Computed values

Formula & Space group & Method & K0 [GPa] \\
\hline
PoO(TeO3) & Pnma & r²SCAN+rVV10 & 59 \\
PdCu47Ge6 & P-6 & r²SCAN & 156 \\
Ti4VC4N & I4/m & r²SCAN & 269 \\
KMnW2O8 & P-1 & r²SCAN & 80 \\
SnGeTe2 & Pmc2_1 & r²SCAN+rVV10 & 25 \\
Li2Sr3CaY2Mg10N12 & P3m1 & r²SCAN & 111 \\
Mg3CdV4F16 & Immm & r²SCAN+U & 102 \\
Sr4Ti3GeO12 & R-3m & r²SCAN & 191 \\
W2NiPt3 & Pmmn & r²SCAN & 303 \\
Sc4Ge7Cl & Cmcm & r²SCAN+rVV10 & 85 \\
Tm4RuPt11 & P4/m & r²SCAN & 197 \\
ZnIn2GeN4 & I-42m & r²SCAN+rVV10 & 162 \\
MgZnAl4As4Te2 & Pmn21 & r²SCAN & 62 \\
BaLuHO2 & P4/mmm & r²SCAN & 102 \\
CaLuSi2 & Pmma & r²SCAN & 74 \\
TmHfN2 & R-3m & GGA-PBEsol & 237 \\
CoAl2O4 & Pnma & r²SCAN+U+rVV10 & 171 \\
Cs8NbMo3O16 & P-1 & r²SCAN+U & 21 \\
TaRu & P2/m & r²SCAN & 266 \\
LiCrV4O12 & C2/c & r²SCAN+U & 92 \\
Nd4Si2O7Te2S & I4_1/amd & r²SCAN & 104 \\
Ni5Co3O8 & Im-3m & r²SCAN+U & 205 \\
Na2NbAsO6 & Ima2 & r²SCAN & 127 \\
Zn11Fe6Sn6O32 & R32 & r²SCAN+U & 158 \\